DFT results

BN (F-43m), B on N's site, charge 0, spin 1, about Cs symmetry, nucleus: B with 3 N at 1.53 to 1.57 Å and 1 B at 1.66 Å, 1.66 Å from the atom with the most spin by PBEsol on HSE06 geometries (remark: the ground state is unsure) → isotropic ¹¹B hyperfine coupling a 22.5 MHz, axial ¹¹B hyperfine coupling b (A∥ = a + 2b) 7.57 MHz, quadrupole coupling eQVzz/h of ¹¹B -1.08 MHz, net spin on the atom (in its Voronoi cell) 0.136 electrons